PET-OMat-S (machine-learned potential) predicts that AuSn2Bi (space group R-3m) has a C44 of 37.55 GPa, a Poisson's ratio (Voigt–Reuss–Hill average) of 0.334, a polycrystalline longitudinal elastic wave velocity v_l of 2.908 km s⁻¹, a transverse acoustic velocity v_T in polycrystalline form of 1.454 km s⁻¹ and a θ_D from the mean sound velocity of 160.7 K.

MACE-MPA-0 (machine-learned potential) predicts that Co2ZrAs2 (space group P4/nmm) has a C44 of 45.73 GPa, a Poisson's ratio (Voigt–Reuss–Hill average) of 0.389, a polycrystalline longitudinal elastic wave velocity v_l of 5.350 km s⁻¹, a transverse acoustic velocity v_T in polycrystalline form of 2.280 km s⁻¹ and a θ_D from the mean sound velocity of 313.2 K.

PET-OMat-S (machine-learned potential) predicts that K2Mg2AsBi (space group P4mm) has a C44 of 11.43 GPa, a Poisson's ratio (Voigt–Reuss–Hill average) of 0.229, a polycrystalline longitudinal elastic wave velocity v_l of 3.352 km s⁻¹, a transverse acoustic velocity v_T in polycrystalline form of 1.987 km s⁻¹ and a θ_D from the mean sound velocity of 208.4 K.

EAM (force field) predicts that Ti3TaCo8 (space group P-4m2) has a C44 of 80.77 GPa and a Poisson's ratio (Voigt–Reuss–Hill average) of 0.321.

PET-OMat-S (machine-learned potential) predicts that GaPdY2 (space group P4/mmm) has a C44 of 37.21 GPa, a Poisson's ratio (Voigt–Reuss–Hill average) of 0.307, a polycrystalline longitudinal elastic wave velocity v_l of 4.247 km s⁻¹, a transverse acoustic velocity v_T in polycrystalline form of 2.243 km s⁻¹ and a θ_D from the mean sound velocity of 264.9 K.

MACE-MPA-0 (machine-learned potential) gives Al2In2Sc3N7 (space group R-3m) a C44 of 117.3 GPa and a Poisson's ratio (Voigt–Reuss–Hill average) of 0.244.

PBEsol gives FeSi2 (space group P4_2/mnm) a C44 of 82.38 GPa and a Poisson's ratio (Voigt–Reuss–Hill average) of 0.304.

PET-OMat-S (machine-learned potential) predicts that PtFeTa4 (space group P4/mcc) has a C44 of 78.15 GPa, a Poisson's ratio (Voigt–Reuss–Hill average) of 0.347, a polycrystalline longitudinal elastic wave velocity v_l of 4.436 km s⁻¹, a transverse acoustic velocity v_T in polycrystalline form of 2.147 km s⁻¹ and a θ_D from the mean sound velocity of 280.6 K.

PBEsol predicts that Ga2In3Sb5 (space group I-4m2) has a C44 of 29.90 GPa, a Poisson's ratio (Voigt–Reuss–Hill average) of 0.282, an empirical-model Hv of 3.509 GPa, a polycrystalline longitudinal elastic wave velocity v_l of 3.683 km s⁻¹, a transverse acoustic velocity v_T in polycrystalline form of 2.029 km s⁻¹ and a θ_D from the mean sound velocity of 211.7 K.

PBEsol predicts that GaIn2PSb2 (space group I-4m2) has a C44 of 33.68 GPa, a Poisson's ratio (Voigt–Reuss–Hill average) of 0.284, an empirical-model Hv of 3.956 GPa, a polycrystalline longitudinal elastic wave velocity v_l of 4.011 km s⁻¹, a transverse acoustic velocity v_T in polycrystalline form of 2.201 km s⁻¹ and a θ_D from the mean sound velocity of 236.8 K.

PET-OMAD-S (machine-learned potential) gives Zn3Mg2S3Te2 (space group R3m) a C44 of 1.75 GPa, a Poisson's ratio (Voigt–Reuss–Hill average) of 0.417, a polycrystalline longitudinal elastic wave velocity v_l of 4.035 km s⁻¹, a transverse acoustic velocity v_T in polycrystalline form of 1.520 km s⁻¹ and a θ_D from the mean sound velocity of 177.9 K.

PET-OMat-S+D3(BJ) (machine-learned potential) predicts that TiCs2ClBr5 (space group I4mm) has a C44 of 8.15 GPa, a Poisson's ratio (Voigt–Reuss–Hill average) of 0.282, a polycrystalline longitudinal elastic wave velocity v_l of 2.243 km s⁻¹, a transverse acoustic velocity v_T in polycrystalline form of 1.235 km s⁻¹ and a θ_D from the mean sound velocity of 127.0 K.

PET-OMat-S (machine-learned potential) predicts that VTa2O6 (space group P-31m) has a C44 of 59.73 GPa, a Poisson's ratio (Voigt–Reuss–Hill average) of 0.263, a polycrystalline longitudinal elastic wave velocity v_l of 5.267 km s⁻¹, a transverse acoustic velocity v_T in polycrystalline form of 2.985 km s⁻¹ and a θ_D from the mean sound velocity of 427.8 K.

PET-OMat-S (machine-learned potential) gives Al2Rh2Sr (space group P4/nmm) a C44 of 36.10 GPa, a Poisson's ratio (Voigt–Reuss–Hill average) of 0.318, a polycrystalline longitudinal elastic wave velocity v_l of 4.806 km s⁻¹, a transverse acoustic velocity v_T in polycrystalline form of 2.481 km s⁻¹ and a θ_D from the mean sound velocity of 307.6 K.

PET-MAD-S 1.6 (machine-learned potential) predicts that Ti4WRu3 (space group P4/mmm) has a C44 of 66.32 GPa, a Poisson's ratio (Voigt–Reuss–Hill average) of 0.286, a polycrystalline longitudinal elastic wave velocity v_l of 5.462 km s⁻¹, a transverse acoustic velocity v_T in polycrystalline form of 2.992 km s⁻¹ and a θ_D from the mean sound velocity of 403.8 K.

PET-OMat-S (machine-learned potential) gives NiPt3Co2 (space group P-3m1) a C44 of 69.91 GPa, a Poisson's ratio (Voigt–Reuss–Hill average) of 0.306, a polycrystalline longitudinal elastic wave velocity v_l of 4.566 km s⁻¹, a transverse acoustic velocity v_T in polycrystalline form of 2.412 km s⁻¹ and a θ_D from the mean sound velocity of 337.0 K.

PET-OMat-S (machine-learned potential) gives Ca3CuIn3Si2 (space group P-62m) a C44 of 41.94 GPa, a Poisson's ratio (Voigt–Reuss–Hill average) of 0.211, a polycrystalline longitudinal elastic wave velocity v_l of 4.599 km s⁻¹, a transverse acoustic velocity v_T in polycrystalline form of 2.782 km s⁻¹ and a θ_D from the mean sound velocity of 322.8 K.

MACE-MPA-0+D3(BJ) (machine-learned potential) gives HgMgO2 (space group R-3m) a C44 of 5.36 GPa and a Poisson's ratio (Voigt–Reuss–Hill average) of 0.363.

PET-OMat-S (machine-learned potential) predicts that NiPd2Co (space group R3m) has a C44 of 64.66 GPa, a Poisson's ratio (Voigt–Reuss–Hill average) of 0.315, a polycrystalline longitudinal elastic wave velocity v_l of 5.088 km s⁻¹, a transverse acoustic velocity v_T in polycrystalline form of 2.643 km s⁻¹ and a θ_D from the mean sound velocity of 371.6 K.

PET-OMat-S (machine-learned potential) predicts that ZrYPSe (space group R3m) has a C44 of 69.35 GPa, a Poisson's ratio (Voigt–Reuss–Hill average) of 0.257, a polycrystalline longitudinal elastic wave velocity v_l of 5.428 km s⁻¹, a transverse acoustic velocity v_T in polycrystalline form of 3.105 km s⁻¹ and a θ_D from the mean sound velocity of 369.4 K.

PBEsol gives CaYAgAl (space group F-43m) a C44 of 44.58 GPa, a Poisson's ratio (Voigt–Reuss–Hill average) of 0.303, a polycrystalline longitudinal elastic wave velocity v_l of 4.448 km s⁻¹, a transverse acoustic velocity v_T in polycrystalline form of 2.366 km s⁻¹ and a θ_D from the mean sound velocity of 274.0 K.

PET-OMat-S+D3(BJ) (machine-learned potential) predicts that In5Ga3Se6S2 (space group P3m1) has a C44 of 8.47 GPa and a Poisson's ratio (Voigt–Reuss–Hill average) of 0.278.

PET-OMat-S (machine-learned potential) gives Sr2MgIn2 (space group P4/mbm) a C44 of 19.13 GPa, a Poisson's ratio (Voigt–Reuss–Hill average) of 0.320, a polycrystalline longitudinal elastic wave velocity v_l of 3.102 km s⁻¹, a transverse acoustic velocity v_T in polycrystalline form of 1.595 km s⁻¹ and a θ_D from the mean sound velocity of 164.3 K.

PET-OMat-S (machine-learned potential) predicts that Ni6ZrSi4 (space group P-6m2) has a C44 of 93.78 GPa and a Poisson's ratio (Voigt–Reuss–Hill average) of 0.314.